Computed values

Compound & Space group & Case & Method & Remark & Result \\
\hline
Ru monomer at an A step (square microfacet) on Pd(111) & - & - & transition-state theory on r2SCAN+rVV10 with PBEsol's prefactor & this method missed its lab check on barriers; the adatom is metastable, as it's lower once it enters or rearranges the surface; the slab's magnetism may be an artefact; the prefactor is assumed, and may be tenfold off; only a scale, as the barrier is under 3 kT & kex,down per path (T = 25 °C) 1.7e+12 s⁻¹; kex,down per path (T = 100 °C) 1.8e+12 s⁻¹; kex,down per path (T = 250 °C) 2e+12 s⁻¹; kex,down per path (T = 400 °C) 2.1e+12 s⁻¹ \\
hexagonal La2O3 & P-3m1, trigonal & Cu_La center, spin-polarized, total moment 1 μB at charge state +1 and 0 μB at charge state 0 & DD-r2SCAN & it has rearranged away from the named sites; the same atoms are lower as another defect; such values missed their lab check & FWHM at 0 K of the luminescence from electron capture by a centre of charge +1 0.47 eV \\
pair of identically oriented GaS monolayers undergoing interlayer slip from AbbA BccB to AbbA CaaC stacking & - & ε_biaxial = +4%, registry given bottom first, anions in caps & r2SCAN+rVV10 & this method missed its lab check & shear domain wall thickness in the FK model 3.86 nm \\
rock-salt MgO & - & Sc_Mg–Na_Mg, charge 0, atom: O with 4 Mg at 2.03 to 2.14 Å, 1 Sc at 2.08 Å and 1 Na at 2.24 Å, 2.1 Å from the defect & r²SCAN & - & ground-state partial charge on oxygen from Bader analysis -1.58 e; Bader charge difference Δq of O (defective minus pristine crystal) 0.09 e \\
isolated Ta atom adsorbed at the B-type ledge of Co(0001) (triangular microfacet geometry) & - & - & transition-state theory on RPBE & the same calculation in r2SCAN+rVV10 missed its lab check on barriers & Γ_hop per path for step descent at 25 °C 3.6e-08 s⁻¹; Γ_hop per path for step descent at 100 °C 0.00033 s⁻¹; Γ_hop per path for step descent at 250 °C 11 s⁻¹; Γ_hop per path for step descent at 400 °C 3400 s⁻¹ \\
the reaction Al(N(CH3)2)2* + RuCl2(CO)3* → Al(N(CH3)2)2Cl* + RuCl(CO)3* on Al/Ru-terminated RuAl(110) & - & - & RPBE//rev-vdW-DF2 & the barrier may be too low, as DFT didn't follow the whole path & E_act vs. separately adsorbed reactants 0.61 eV \\
GaN(10-10), with one NH2 on each top Ga and one H on each top N & - & gain peak (mostly the antisymmetric N-H stretch of hydrogen-bonded NH2 bonded to Ga) in the infrared difference spectrum (after less before, reacting groups only, field normal to the surface, 20 cm-1 line width) of the step N-H* + SiMe3(NMe2) → N-SiMe3* + HNMe2, 1.0 nm² cell & r2SCAN+rVV10 & not checked against measurements; the product may have lower forms & IR intensity increase ΔI per cell, as one line of the same peak height 3.4 km/mol \\
monoclinic ZrO2 & P21/c, monoclinic & O_i–Ta_Zr, charge 0, spin 1/2, about C1 symmetry, nucleus: Zr with 8 O at 2.08 to 2.36 Å, 2.11 Å from the atom with the most spin & r2SCAN on HSE06 geometries & this charge is never the stable one; the isotropic part lacks core polarization; in a test radical the isotropic part was over 25% off the all-electron value & b(⁹¹Zr) (axial hf coupling, A∥ = a + 2b) 0.37 MHz \\
oxygen vacancy in amorphous In–Al–Zn–O (In:Al:Zn = 3:1:2) & - & mean over 3 sites with 1 In + 1 Al + 2 Zn around the O site, Fermi level at the conduction band minimum, against ½O2 & HSE & a learned potential made the glass; not checked against measurements; some of its traps are shallow in r2SCAN, and may ionise in a larger cell & E_form, charge state 0 4.20 eV \\
fluorinated bixbyite In2O3(111), with 3.4 F per nm² & - & ligand transfer F* + HBr → Br* + HF, which hands Br to a top In atom (originally bonded to 3 O and 3 F), 1.78 nm² cell & transition-state theory on ωB97M-V//r2SCAN+rVV10 & r2SCAN+rVV10 missed its lab check on barriers; a barrierless path may exist; the reagent may bind far more strongly at the surface's O & log10 k_ads→TS (s⁻¹) at 150 °C, adsorbed state as reactant 5.6; log10 k_ads→TS (s⁻¹) at 250 °C, adsorbed state as reactant 6.7; log10 k_ads→TS (s⁻¹) at 350 °C, adsorbed state as reactant 7.4 \\
MoO2Cl2(ads) → MoO2Cl(ads) + Cl(ads) on Mo(321) at an Al precoverage of 5.4 nm⁻² & - & in-plane cell area 1.11 nm² & r2SCAN+rVV10//rev-vdW-DF2 & the same calculation in rev-vdW-DF2 missed its lab check on clean surfaces' barriers; it may split as it lands & energy barrier for the surface reaction from the adsorbed initial state 0.59 eV \\
dissociation of adsorbed AlI2 into AlI* and I* on Al-terminated Ni2Al3(10-11) & - & - & harmonic transition-state theory on rev-vdW-DF2 & this method missed its lab check on barriers & base-10 logarithm of the forward reaction rate constant in s⁻¹ at 200 °C 10.9; base-10 logarithm of the forward reaction rate constant in s⁻¹ at 300 °C 11.1; base-10 logarithm of the forward reaction rate constant in s⁻¹ at 400 °C 11.3; log10 of the reverse rate constant in s⁻¹ at 300 °C, per site at unit coverages 6.3 \\
MoSi2 & I4/mmm & 0.2 at.% excess Mo & r2SCAN + transition-state theory with r2SCAN vibrations & this method missed its lab check on diffusion in compounds; uses lower magnetic states in which it wasn't relaxed; may not be converged with the cell's size; a lower path may exist & local Arrhenius slope −kB ∂ln D/∂(1/T) at 300 °C for net-transport, non-tracer D of Si within the basal plane 1.37 eV; base-10 logarithm of the in-plane (basal) diffusion coefficient of Si for net transport rather than tracer motion, in cm²/s, at 100 °C -21.7; base-10 logarithm of the in-plane (basal) diffusion coefficient of Si for net transport rather than tracer motion, in cm²/s, at 300 °C -15.5; base-10 logarithm of the in-plane (basal) diffusion coefficient of Si for net transport rather than tracer motion, in cm²/s, at 400 °C -13.7; frequency factor D0 for net silicon transport perpendicular to the c axis (not tracer diffusion) 0.0004 cm²/s; activation volume for Si diffusion perpendicular to the c axis, net transport rather than tracer 0.39 atomic volumes \\
In-Ga-Zn oxide (amorphous, 2:1:3 metal atomic ratio) & - & O atom (bonded to 4 Zn; 3.25 Å from the defect) at an O vacancy (charge 0; the missing O was bonded to 1 Ga and 3 Zn; nearest metals Ga at 1.6 Å, Zn at 1.7 Å, Zn at 1.9 Å, Zn at 2.4 Å and Zn at 3.4 Å) & LAK on r2SCAN geometries & such values missed their lab check; a learned potential made the glass & ¹⁷O quadrupolar coupling constant C_Q 3.48 MHz \\
Pca2₁ Hf0.5Zr0.5O2 with 6.25% Lu on cation sites, compensated by vacancies on 1.56% of O sites & - & -2% biaxial strain relative to the polar phase's (111) plane, lowest-energy orientation for this phase, one Hf15Zr15Lu2O63 SQS cell & HSE06 on r2SCAN+rVV10 geometries & not checked against measurements & film energy relative to the polar orthorhombic phase (Pca2_1) film -0.8 meV per formula unit \\
Ga-adatom-stabilized clean GaN(000-1)-(2×2) surface & - & neutral P atom on N's site, A = 1.05 nm² per surface cell & r2SCAN+rVV10 & - & Bader charge of the P atom (in the top atomic layer (a site that bears an adatom)) -1.02 e; Bader charge of the P atom (in the top atomic layer (a threefold site)) -0.90 e; Bader charge of P in the third atomic layer -1.09 e; QTAIM charge of the P atom in the fifth atomic layer -1.10 e \\
the gas-phase dissociative electron attachment e⁻ + SiMe3(nBu) → SiMe2(nBu) + CH3⁻ & - & - & CCSD(T)//ωB97X-D3(BJ) & not checked against measurements & 0 K thermochemical threshold energy 3.90 eV \\
ordered Hf0.5Zr0.5O2 & Pc, monoclinic & V_O–Ga_Hf, polar orthorhombic phase, Hf and Zr in alternate (001) planes, charge +2, spin 1/2, on the O site with 2 Hf and 1 Zr at a mean 2.11 Å, about C1 symmetry, nucleus: O with 2 Hf at 2.01 to 2.21 Å and 1 Zr at 2.15 Å, 2.7 Å from the atom with the most spin & DD-PBE0 on HSE06 geometries & - & a_iso(¹⁷O) -5.62 MHz; ¹⁷O dipolar hyperfine coupling T (A∥ = a_iso + 2T) -7.31 MHz; oxygen-17 quadrupole coupling constant (QCC) 1.74 MHz; local spin population from Voronoi analysis 0.040 electrons \\
an O vacancy near the interface of Al2SiO5 on GaN(0001) & - & 3.7 Å into the amorphous Al2SiO5 from interface 2, the N face, (000-1), of GaN against Al2SiO5, at a site bonded to 1 Al + 1 Si & HSE & one site in one model; includes a wider rearrangement of the stack; not converged with the cell's size; a lower structure may be missing; this method missed its lab check & defect effective U parameter centered on charge state +1 -0.91 eV \\
gaseous Zn(OAc) & - & name: (acetato)zinc & binary-encounter-Bethe (BEB) theory on G0W0 levels//ωB97X-D3(BJ) & not checked against measurements & total ionisation cross section σ_ion for 10 eV electrons 0.211 Å²; total ionisation cross section σ_ion for 12 eV electrons 0.565 Å²; total ionisation cross section σ_ion for 15 eV electrons 1.47 Å²; total ionisation cross section σ_ion for 20 eV electrons 3.43 Å²; total ionisation cross section σ_ion for 30 eV electrons 6.53 Å²; total ionisation cross section σ_ion for 50 eV electrons 9.50 Å² \\
β-Si3N4(0001) with 6.0 NH2/nm² and 6.0 NH/nm² & - & band of the rock of NH2 bonded to Hf (one mode per cell) at the reacting site after the step N-HfCl(NH2)2* + NH3 → N-Hf(NH2)3* + HCl (earlier: HfCl4 binds at N-H and loses Cl as HCl, then NH3 replaces the grafted group's Cl with NH2, releasing HCl (twice)), in-plane cell area of 1.5 nm² & rev-vdW-DF2 & not checked against measurements; the product may have lower forms; less sure, as it couples to atoms that were held & infrared band strength per cell for out-of-plane polarisation 14 km/mol \\
reactant complex of the gas-phase addition MoO2(acac)2 + SiH2Cl2 → MoO(SiH2ClO)(acac)2Cl & - & singlet; acac: acetylacetonate & PBE0-D3(BJ)//ωB97X-D3(BJ) & not checked against measurements & ΔH_298 with respect to the isolated reactants -27.7 kJ/mol \\
amorphous In-Zn oxide (In:Zn = 2:1) & - & H atom (neighbours In at 1.90 Å (which has 3 O), In at 2.00 Å (5 O); nearest O at 2.80 and 2.85 Å) at an O vacancy holding one H (charge 0; as H on metal; the missing O was bonded to 3 In; nearest metals In at 1.8 Å, In at 2.3 Å, In at 2.3 Å, Zn at 3.1 Å and In at 3.5 Å) & r²SCAN & not checked against measurements; a learned potential made the glass; it may ionize in a larger cell; this form is never the stable one in HSE06 & ¹H isotropic hyperfine coupling constant 229 MHz; smallest-magnitude eigenvalue of the ¹H hyperfine matrix 225 MHz; A_mid(¹H) (hyperfine principal value of intermediate magnitude) 225 MHz; ¹H A-tensor principal value (largest by absolute value) 237 MHz \\
Ruddlesden-Popper Sr5Ti4O13 with 1 Ba for Sr in 2 formula units & - & stress-free, space group Amm2, the ideal Ruddlesden-Popper cell's axes a ≤ b, single domain at 0 K and fixed strain & r2SCAN+rVV10 with PBEsol's Born charges and ε∞ & this method missed its lab check; a very soft mode makes the permittivity uncertain along one axis; functionals disagree over twofold along one direction; functionals disagree on whether it's polar; its symmetry isn't settled & smallest principal value of the zero-frequency dielectric tensor 50.5; middle eigenvalue of the static dielectric tensor 3120; lower bound on the highest principal static permittivity 1700 \\
PtSi & Pnma, orthorhombic & unsupported nanowire of diameter 1.35 nm with its axis along [010], made, 34 atoms per unit cell, composition Pt17Si17, T = 300 K, transport along the wire axis & r²SCAN & not checked against measurements & Sharvin conductance at a Fermi-level offset of -0.2 eV 8.48 G₀; Sharvin conductance at a Fermi-level offset of -0.1 eV 9.35 G₀; Sharvin conductance at a Fermi-level offset of +0.1 eV 7.55 G₀; Sharvin conductance at a Fermi-level offset of +0.2 eV 7.29 G₀ \\
the reaction Al(CH3)2Cl* → Al(CH3)2* + Cl* on Al-terminated Al3Ti(110) precovered with 15.0 F per nm² & - & 1.4 nm² cell & harmonic transition-state theory on rev-vdW-DF2 & this method missed its lab check on clean surfaces' barriers; the surface itself rearranges; the layer rearranges into a higher form than its reference, and a lower one may exist; the layer has a lower arrangement that the search missed; may include a further rebuilding of the surface; only an estimate, as no saddle converged; may be too fast, as any rise to the separated fragments isn't counted & base-10 logarithm of the forward reaction rate constant in s⁻¹ at 200 °C 12.2; base-10 logarithm of the forward reaction rate constant in s⁻¹ at 300 °C 12.3; base-10 logarithm of the forward reaction rate constant in s⁻¹ at 400 °C 12.3 \\
H3PO4-mediated Si–N bond breaking with H3O⁺ participation in the Si(NHSiH3)(NH2)2-NHSiH3 cluster model of SiN_x in aqueous media & - & reactants plus 3 explicit H2O, preformed etchant complex conc. 1 M, associative mechanism & r2SCAN-D4/SMD//B3LYP-D4 & this method missed its lab check & relative Gibbs energy of the pre-reactive complex (25 °C, separated reactants as zero) -25.6 kJ/mol; first transition-state free energy referenced to the reactants at infinite separation (silicon–oxygen bond formation, 25 °C) -9.9 kJ/mol; ΔG for forming the first intermediate, an adduct, from the separate reactants at 25 °C -83.3 kJ/mol; TS2 free energy referenced to the free reactants (H-transfer step, T = 25 °C) -58.2 kJ/mol; Gibbs free energy change from the separated reactants to the second intermediate, an adduct, at 25 °C -68.1 kJ/mol; Gibbs energy ΔG of transition state 3 (hydrogen transfer step) with respect to infinitely separated reactants at 25 °C -55.1 kJ/mol \\
C_O with added H near the a-SiO2/a-InGaZnO4 interface & - & a-InGaZnO4 side of interface 2, d = 6.4 Å & r²SCAN & one site in one model; its depth differs with its charge; this method missed its lab check & length of the O-H bond, charge +7 0.999 Å; harmonic O-H bond-stretching frequency, q = +7 3048 cm-1; anharmonic ν(O-H), q = +7 2677 cm-1; harmonic O-D stretch wavenumber at charge state +7 2219 cm-1; anharmonic ν(O-D), q = +7 2026 cm-1 \\
In-Ga-Zn oxide (amorphous, 3:2:1 metal atomic ratio) & - & Ga atom (bonded to 4 O; 2.63 Å from the defect) at interstitial H (charge -1; as a hydroxyl; nearest metals Ga at 2.5 Å, Ga at 2.6 Å, Ga at 2.6 Å, In at 2.8 Å and In at 2.8 Å) & r²SCAN & not checked against measurements; a learned potential made the glass; it may ionize in a larger cell; metals trap two of the electrons, and in HSE06 such forms are almost never as stable as charge +1; includes a lasting rearrangement of the glass; without the cell's charged background, about 0.2 eV higher per unit of positive charge; with the core hole its sign may differ & initial-state Ga 1s core-level shift (CLS) from the mean Ga binding energy in the defect-free film 0.05 eV; ΔEB(Ga 1s, initial state) with respect to the same site in the defect-free cell 0.04 eV \\
Si2H6 adsorbed on Si-terminated tetragonal WSi2(112) precovered with 8.0 Cl per nm² & - & 1.24 nm² cell & r2SCAN+rVV10//rev-vdW-DF2 & the same calculation in rev-vdW-DF2 missed its lab check on clean surfaces; the surface itself rearranges; the layer has a lower arrangement that the search missed; may include a further rebuilding of the surface & ΔE_ads (negative for stable adsorption) -0.31 eV; shift in adsorption energy vs. the clean surface (positive if weaker) 0.07 eV \\
pristine (111) facet of Ag & - & ordered monolayer of the amine C4H11N (R-NH2 → RNH2*, R = butyl), packing density 5.56 molecules/nm², 2 per supercell & optB88-vdW on rev-vdW-DF2 geometries & this kind of calculation missed its lab check; such changes were mostly too negative; noisy by about 0.05 eV; not every molecule is bonded to the surface & ΔWF upon coating -1.84 eV \\
the gas-phase dissociative ionization e⁻ + Cr(CO)4(CNMe) → Cr(CO)3(CNMe)⁺ + CO + 2 e⁻ & - & CNMe: methyl isocyanide & PBE0-D3(BJ)//ωB97X-D3(BJ) & a ground state's spin is unsure & 0 K thermochemical threshold energy 7.84 eV \\